Calculated properties

At the r²SCAN level, a free-standing 0.56 nm diameter [100] nanowire of MoSi2 [I4/mmm] (6 atoms per repeat, as Mo2Si4) (remark: partly reconstructed from the ideal cut) shows a mean change in bond length after relaxation, relative to the as-cut structure of 0.4 % and a maximum wire width measured from nucleus to nucleus of 4.8 angstrom.

At the r²SCAN level, a free-standing 0.98 nm diameter [110] nanowire of RhAl [Pm-3m] (24 atoms per repeat, as Al12Rh12) shows a mean change in bond length after relaxation, relative to the as-cut structure of -1.5 % and a maximum wire width measured from nucleus to nucleus of 8.8 angstrom.